{"compound": "Al3GaIn2YN7", "space_group": "Cm, monoclinic", "method": "vdW-DF", "remark": "doubtful: it includes the strain energy of another functional's geometry", "energy of mixing from In3GaAl3N7 and Y3GaAl3N7 in the Cm structure [meV/atom]": -3.708}